Simulation summary

We ran r2SCAN on substitutional Cu on the Ta site in amorphous Ta₄N₅ (mean over sites) (remark: not checked against measurements; a learned potential made the glass; only 1 site gave a value; sites were chosen for an easy hop of the host's atom) and found that its migration barrier into a neighboring Ta vacancy is 0.45 eV. We ran r²SCAN+rVV10 on the point defect Ir_In in indium(III) phosphide (remark: the spin is unsure) and found that its unpaired-spin count for q = +2 is 0.0, its unpaired-spin count for q = +1 is 1, its unpaired-spin count for q = 0 is 0.0, its unpaired-spin count for q = -1 is 1, its m_loc(Ir), q = +1, PAW-sphere projection is 0.35 Bohr magnetons and its m_loc(Ir), q = -1, PAW-sphere projection is 0.38 Bohr magnetons. We ran RPBE on clean c-TaN(100) substrate, distorted, after SiH₃ adsorption (coverage 0.65 per nm², intact) (remark: the same calculation in r2SCAN+rVV10 missed its lab check; the thin slab distorts; the surface is metastable, as it has a lower form; at best metastable, as a reacted form is lower in r2SCAN+rVV10) and found that its adsorbate binding energy E_b (more negative = stronger binding) is -2.28 eV. When H substituting for Ru in an off-center position in hexagonal ruthenium metal [P6₃/mmc, no. 194] is calculated with RPBE (remark: not checked against measurements), the relative formation energy of H (most stable site = 0) is 2.18 eV. When S_Si–Se_Si in silicon (charge +2) is calculated with r2SCAN (remark: such values missed their lab check; one k-point can split like atoms by about 0.3 eV; the frozen core may make Si's shifts 10 to 20% too large), the initial-state Si 2p BE shift vs. the perfect crystal (avg. of 3 atoms, 3.0 Å from defect center) is 1.39 eV, the initial-state Si 2p BE shift vs. the perfect crystal (avg. of 3 atoms, 3.2 Å from defect center) is 1.25 eV, the initial-state Si 2p BE shift vs. the perfect crystal (avg. of 2 atoms, 3.9 Å from defect center) is 0.66 eV, the initial-state Si 2p BE shift vs. the perfect crystal (avg. of 2 atoms, 4.0 Å from defect center) is 0.62 eV, the initial-state Si 2p BE shift vs. the perfect crystal (avg. of 3 atoms, 4.8 Å from defect center) is 0.44 eV and the initial-state Si 2p BE shift vs. the perfect crystal (avg. of 3 atoms, 5.1 Å from defect center) is 0.44 eV. When an O atom (bonded to 2 Ga and 1 Zn; 2.63 Å from the defect) at interstitial H (charge +1; as a hydroxyl; nearest metals Ga at 2.3 Å, Ga at 2.4 Å, Ga at 2.6 Å, Zn at 2.7 Å and In at 2.7 Å) in amorphous oxide with a metal composition of In:Ga:Zn = 2:2:1 is calculated with HSE06 on r²SCAN geometries (remark: such values missed their lab check; a learned potential made the glass), the ¹⁷O QCC (C_Q) is 5.08 MHz. We ran B2GP-PLYP-D3(BJ)//ωB97X-D3(BJ) on gas-phase negative ion formation via e⁻ + MoF₂Cl₄ → MoFCl₄ + F⁻ (remark: not checked against measurements) and found that its thermochemical onset at 0 K is -0.29 eV. We ran DD-PBE0 + transition-state theory with r²SCAN prefactors on low-density amorphous InGaZnO₄ (5.53 g/cm³) with an O vacancy (168-atom sample no. 6) (remark: a learned potential made the glass; not checked against measurements) and found that its activation energy of the defect diffusion coefficient, charge +2, 100–400 °C is 1.36 eV and its common logarithm of the pre-exponential diffusion constant D₀ in cm² s⁻¹, charge state +2, 100 to 400 °C is -1.9. We ran HSE06 on the point defect Ga_Hf in zircon-type hafnium orthosilicate (remark: a charge may not be stable; the host's gap may be too narrow; not checked against measurements) and found that its (-/2-) CTL above the VBM is 6.32 eV, its (-/2-) CTL below the CBM is 0.90 eV, its (2-/3-) CTL above the VBM is 6.36 eV and its (2-/3-) CTL below the CBM is 0.86 eV. We ran r²SCAN+rVV10//rev-vdW-DF2 on BH₂N(C(CH₃)(NCH₃))(CH₃)* on Ni(111) (remark: the same calculation in rev-vdW-DF2 missed its lab check) and found that its adsorption energy ΔE_ads (exothermic negative) is -2.85 eV and its E_f (vs. BH₃(g), NH₃(g), CH₄(g), H₂(g)) is 0.93 eV. We ran HSE06 on r²SCAN geometries on an In atom (neighbours O at 2.11, 2.15, 2.25 and 2.31 Å; H at 1.80 Å; nearest metal Zn at 3.06 Å; 1.8 Å from the defect) at an O vacancy holding one H (charge -1; as H on metal; the missing O was bonded to 2 In and 1 Zn; nearest metals In at 1.9 Å, Zn at 2.1 Å, In at 2.2 Å, In at 3.2 Å and Zn at 3.6 Å) in amorphous In-Zn oxide (In:Zn = 1:1) (remark: such values missed their lab check, which had only other elements; a learned potential made the glass; the structure isn't a minimum in HSE06; it may ionize in a larger cell; metals trap two of the electrons, and in HSE06 such forms are almost never as stable as charge +1) and found that its C_Q(¹¹⁵In) is 258 MHz and its EFG tensor asymmetry is 0.81. We ran r²SCAN-D4//ωB97X-D3(BJ) on the gas-phase abstraction PtCl2(CO)2 + CH3 → PtCl(CO)2 + CH3Cl (remark: the same calculation in ωB97M-V missed its lab check on transition metals' reaction enthalpies; strong spin-orbit coupling is left out) and found that its ΔH_rxn at 298 K is -11.4 kJ mol⁻¹. When the ligand redistribution ZrF₄(g) + AlI₃(g) → ZrF₃I(g) + AlFI₂(g) is calculated with collision-limit rate theory on r²SCAN-D4//ωB97X-D3(BJ) (remark: not checked against measurements; no saddle was found, and the real rate may be far lower; the pair may be trapped as a complex), the upper-bound log₁₀[k_∞(100 °C)/(cm³ molec⁻¹ s⁻¹)] is -9.8, the upper-bound log₁₀[k_∞(200 °C)/(cm³ molec⁻¹ s⁻¹)] is -9.7, the upper-bound log₁₀[k_∞(300 °C)/(cm³ molec⁻¹ s⁻¹)] is -9.6 and the upper-bound log₁₀[k_∞(400 °C)/(cm³ molec⁻¹ s⁻¹)] is -9.6. When a-In-Ga-O (In:Ga = 1:1) containing an O_i defect (at a site where it rests at charge 0 as a peroxide ion, with O bonded to Ga at 1.90 Å, In at 2.43 Å, and O bonded to In at 2.12 Å, In at 2.14 Å, Fermi level at the conduction band minimum, against ½O2) is calculated with DD-PBE0 (remark: a learned potential made the glass; not checked against measurements, and a related check on crystals missed; a single hole may be bound too weakly; one site in one model), the energy of formation for charge state -1 is 0.33 eV. We ran r²SCAN with HSE06 band edges on Y on Ga's site in GaAl7N8 [Cm] (an ordered alloy, in the growth that favours it most, with chemical potentials relative to the elements of -2.89 eV for Y and -0.27 eV for Ga) (remark: not checked against measurements) and found that its energy of formation for net charge 0 with the electron chemical potential at the VBM is 2.26 eV, its energy of formation for net charge -1 with the electron chemical potential at the VBM is 8.01 eV and its defect formation energy at mid-gap is 2.26 eV. When wurtzite-structure GaN with 16.7% of its cation sites occupied by Sc ((0001) film at +1% biaxial strain, one quasi-random Ga40Sc8N48 cell) is calculated with r²SCAN+rVV10 (remark: this method missed its lab check), the ε_∞ perpendicular to c is 5.65 and the optical dielectric constant along the c-axis is 5.77. We ran transition-state theory on r²SCAN+rVV10 on butylamine adsorbed on a-SiO₂ slab with 4.1 surface OH per nm² (1.45 nm² cell, gas at 10 Pa) (remark: not checked against measurements; one patch of a glass that a learned potential made; the slab has a lower form) and found that its log10 θ_mol,eq (fractional, non-reactive) at 250 °C is -1.8. We ran B2GP-PLYP-D3(BJ)//ωB97X-D3(BJ) on the gas-phase dissociative electron attachment e⁻ + SnH2Me2 → SnHMe2⁻ + H (remark: not checked against measurements) and found that its thermochemical onset at 0 K is 1.57 eV. When a Zn atom (neighbours O at 1.90, 2.03 and 2.03 Å; H at 1.68 Å; nearest metal In at 2.84 Å; 1.68 Å from the defect) at interstitial H (charge -1; as H on metal; nearest metals Zn at 1.7 Å, In at 2.0 Å, Zn at 2.5 Å, Ga at 3.1 Å and Zn at 3.1 Å) in amorphous oxide with a metal composition of In:Ga:Zn = 1:1:2 is calculated with r²SCAN ΔSCF (remark: not checked against measurements; a learned potential made the glass; usually not the lowest form at this charge; without the cell's charged background, about 0.2 eV higher per unit of positive charge), the Zn 2p BE shift vs. mean Zn BE of the defect-free film is -0.13 eV. We ran RPBE//rev-vdW-DF2 on adsorbed WO₂(C₂H₄)Cl on W(110) (remark: the same calculation in rev-vdW-DF2 missed its lab check; some starts fell apart, so it may be short-lived) and found that its ΔE_f (vs. W(s), CH₄(g), HCl(g), H₂O(g), H₂(g)) is -0.69 eV. We ran scalar-relativistic CCSD(T) on the He + Ge system (two neutral atoms in free space) (lowest electronic state found, head-on collision, by centre-of-mass energy) (remark: not checked against measurements) and found that its r_min(E = 1 eV) is 1.639 Å, its r_min(E = 3 eV) is 1.339 Å, its r_min(E = 10 eV) is 1.053 Å, its r_min(E = 30 eV) is 0.820 Å, its r_min(E = 100 eV) is 0.580 Å and its r_min(E = 300 eV) is 0.3809 Å. When nitrogen hopping between interstitial positions in cubic iridium [Fm3̄m, no. 225] is calculated with RPBE + harmonic transition-state theory on rescaled r²SCAN geometries and vibrations (remark: the same calculation in r2SCAN missed its lab check on diffusivities), the base-10 logarithm of the diffusivity D (m²/s) at 100 °C is -33.9, the base-10 logarithm of the diffusivity D (m²/s) at 400 °C is -21.6, the base-10 logarithm of the diffusivity D (m²/s) at 800 °C is -15.8, the effective activation energy of diffusivity, −k_B d(ln D)/d(1/T), at 400 °C is 2.06 eV and the log₁₀[D₀/(m² s⁻¹)] at 400 °C is -6.1. We ran HSE06 on r²SCAN+rVV10 geometries on wurtzite-structure AlN with 33.3% of its cation sites occupied by Lu ((0001) film at 0% biaxial strain, one quasi-random Al32Lu16N48 cell, lowest unconstrained path found for polarization reversal in 48 formula units) (remark: not checked against measurements) and found that its ΔE_sw (switching barrier) is 39.6 meV per formula unit. When the reaction 2 Ru(chd)(CO)3(g) + 3 SiH2I2(g) → Ru2Si3(s) + 2 chd(g) + 6 CO(g) + 3 H2(g) + 3 I2(g) (chd: 1,3-cyclohexadiene) is calculated with ωB97M-V with measured sublimation enthalpies and rev-vdW-DF2's formation energy of the solid (remark: this method missed its lab check), the ΔH_rxn(298 K) is 3.46 eV.